DFT results

Within HSE06 on r2SCAN geometries, an O atom (bonded to 1 In, 1 Ga and 1 Zn at 1.81 to 2.20 Å) in amorphous InGaZnO4 of low density (5.24 g/cm³) (defect-free, quenched sample 1) (remark: such values missed their lab check; a learned potential made the glass) is found to have a C_Q(¹⁷O) of 3.52 MHz.